Simulation summary

Task: estimate the HSE06 + spin-orbit coupling result for valence-band holes in AsS3Sb (No. 62).
Answer: maximum power factor per unit relaxation time (PF/τ) at room temperature 16 ×10¹⁰ W/(m K² s), maximum power factor per unit relaxation time (PF/τ) at 600 K 30 ×10¹⁰ W/(m K² s) and maximum power factor per unit relaxation time (PF/τ) at 900 K 39 ×10¹⁰ W/(m K² s)

Task: estimate the r2SCAN meta-GGA result for IO2PbSb (No. 63).
Answer: orientationally averaged clamped-ion permittivity 6.20, ⟨ε_static⟩ 27.7, mean polar phonon frequency 30 meV and average phonon energy 25 meV

Task: estimate the HSE06 hybrid DFT result for Lu15O24Sc (No. 5).
Answer: electronic contribution to the dielectric constant 3.65, optical refractive index 1.91, double refraction 0.002, sub-bandgap reflectance 0.098 and high-frequency polarizability α∞ 61.6 Å³ per formula unit

Q: What does r2SCAN meta-GGA give for La2O4Pt (No. 64)?
A: The atomic volume is 15 A^3/atom.

Q: What does HSE06 + spin-orbit coupling give for AgCuIn2Te4 (No. 121)?
A: The undoped Seebeck coefficient at room temperature in the density-of-states scattering model is -865 μV K⁻¹, the undoped Seebeck coefficient at 600 K in the density-of-states scattering model is -430 μV K⁻¹ and the undoped Seebeck coefficient at 900 K in the density-of-states scattering model is -287 μV K⁻¹.

Q: What does r2SCAN+rVV10 give for C4H14CdCl2N2O5S (No. 4)?
A: The calculated minimum direct energy gap is 5.03 eV.

Task: estimate the r2SCAN meta-GGA result for ThCr2Si2-type As2Rh2Sr.
Answer: ħω_max 32 meV

Task: estimate the r2SCAN+rVV10 result for BaSrZnP2 (Cmc21).
Answer: root-mean-square displacement of Ba along one axis at 298 K 0.107 angstrom, root-mean-square displacement of Sr along one axis at 298 K 0.095 angstrom, root-mean-square displacement of Zn along one axis at 298 K 0.115 angstrom and root-mean-square displacement of P along one axis at 298 K 0.094 angstrom

Task: estimate the r2SCAN meta-GGA result for N8NbTi7 (No. 225).
Answer: unscreened plasma frequency 7.0 eV, root-mean-square Fermi velocity 0.67 ×10⁶ m/s, N_↑(EF) + N_↓(EF) 0.40 per eV per atom, electron-phonon interaction constant λel-ph 0.99, electron–phonon transport coupling constant λtr 1.30 and phonon energy at which the cumulative transport electron-phonon coupling reaches half its total 23 meV

Task: estimate the r2SCAN + spin-orbit coupling result for electrons in brownmillerite Sr2In2O5 (Ima2).
Answer: S at carrier concentration 1e+18 cm⁻³ and T = 900 K -495 μV K⁻¹, S at carrier concentration 1e+19 cm⁻³ and T = 900 K -299 μV K⁻¹ and S at carrier concentration 1e+20 cm⁻³ and T = 900 K -127 μV K⁻¹

Task: estimate the r2SCAN + spin-orbit coupling result for valence-band holes in P2PtSi3 (No. 1) (remark: The undoped crystal's own electrons and holes change the coefficient by 10 μV/K or more up to 10¹⁹ per cm³ at 900 K, and the second set's often at heavier doping and lower temperature too. Those values hang on the gap, and on giving electrons and holes the same relaxation time. r2SCAN usually makes a gap too narrow. HSE06 gives these bands a gap of 1.00 eV).
Answer: S at carrier concentration 1e+18 cm⁻³ and T = 300 K 440 μV K⁻¹, S at carrier concentration 1e+19 cm⁻³ and T = 300 K 255 μV K⁻¹, S at carrier concentration 1e+20 cm⁻³ and T = 300 K 122 μV K⁻¹ and S at carrier concentration 1e+21 cm⁻³ and T = 300 K 42 μV K⁻¹

Q: What does r2SCAN+rVV10 give for FrCmCl4 (P-1) (remark: without LO-TO splitting)?
A: The maximum zone-center phonon frequency (no LO-TO splitting) is 263 1/cm.

Task: estimate the HSE06 hybrid DFT result for Mn2O6Pd (No. 12).
Answer: electronic contribution to the dielectric constant 7.03, optical refractive index 2.65, double refraction 1.245, sub-bandgap reflectance 0.205 and high-frequency polarizability α∞ 15.5 Å³ per formula unit

Task: estimate the r2SCAN meta-GGA result for CrMg3N4 (No. 31) (calculated at 300 K).
Answer: κL ∥ a (within one 100 nm grain) 14 W/(m·K), lattice thermal conductivity along the b axis within a single 100 nm grain 11 W/(m·K) and phonon thermal conductivity in the c direction inside one 100 nm grain 16 W/(m·K)

Q: What does r2SCAN meta-GGA give for Na3AgS2 (Ibam) (at 300 K)?
A: The cutoff frequency for 50% of the phonon heat transport is 39 1/cm and the cutoff frequency for 90% of the phonon heat transport is 160 1/cm.

Q: What does r2SCAN meta-GGA give for zinc-blende BP (F-43m)?
A: The max. thickness-shear k² is 0.1 %, the maximum effective transverse piezoelectric coefficient e31,f is 0.13 C m⁻² and the max. energy harvesting FoM is 0.2 GPa.

Q: What does r2SCAN meta-GGA give for Ba2Cu6O13Sr2Y2 (No. 42) (calculated at 300 K)?
A: The cutoff frequency for 50% of the phonon heat transport is 62 1/cm and the cutoff frequency for 90% of the phonon heat transport is 344 1/cm.

Task: estimate the r2SCAN + spin-orbit coupling result for electrons in SrB6 (Pm-3m) (remark: The undoped crystal's own electrons and holes change the coefficient by 10 μV/K or more up to 10¹⁹ per cm³ at 300 K, up to 10²⁰ at 600 K and up to 10²⁰ at 900 K, and the second set's often at heavier doping and lower temperature too. Those values, of which some even have their sign reversed, hang on the gap, and on giving electrons and holes the same relaxation time. r2SCAN usually makes a gap too narrow. HSE06 gives these bands a gap of 0.41 eV).
Answer: S at carrier concentration 1e+18 cm⁻³ and T = 300 K 3 μV K⁻¹, S at carrier concentration 1e+19 cm⁻³ and T = 300 K -73 μV K⁻¹ and S at carrier concentration 1e+20 cm⁻³ and T = 300 K -77 μV K⁻¹

Q: What does HSE06 + spin-orbit coupling give for AgAlSnS4 (Imma)?
A: The undoped electrical conductivity over relaxation time at 900 K is 0.0020 ×10¹⁸ per Ω m s.

Q: What does r2SCAN+U give for MgNi2O5 (No. 63) (remark: has imaginary modes; without LO-TO splitting)?
A: The maximum zone-center phonon frequency (no LO-TO splitting) is 1125 1/cm.

Task: estimate the r2SCAN+U result for CuNiO12V4 (No. 5) (calculated at 300 K).
Answer: wavenumber below which modes carry 50% of the heat in a polycrystal with 100 nm grains 68 1/cm and wavenumber below which modes carry 90% of the heat in a polycrystal with 100 nm grains 411 1/cm

Q: What does r2SCAN + spin-orbit coupling give for negative charge carriers (e⁻) in AlO6ScW (No. 163)?
A: The S at carrier concentration 1e+18 cm⁻³ and T = 600 K is -724 μV K⁻¹, the S at carrier concentration 1e+19 cm⁻³ and T = 600 K is -526 μV K⁻¹, the S at carrier concentration 1e+20 cm⁻³ and T = 600 K is -330 μV K⁻¹ and the S at carrier concentration 1e+21 cm⁻³ and T = 600 K is -145 μV K⁻¹.

Task: estimate the r2SCAN meta-GGA result for thenardite-type Cd2O4Si (calculated at 600 K).
Answer: median MFP of heat-carrying phonons 12 nm, median vg (heat carriers) 2.5 km s⁻¹ and median lifetime of heat-carrying phonons 4.1 ps

Q: What does r2SCAN meta-GGA give for La3N6Ta2 (No. 139)?
A: The electron-phonon interaction constant λel-ph is 0.38, the percentage of the electron-phonon coupling constant λ from the three lowest branches is 12 %, the critical temperature for superconductivity is 0.28 K, the Tc (anisotropic) is 0.38 K, the superconducting transition temperature from the McMillan formula is 0.35 K and the Allen–Dynes Tc is 0.36 K.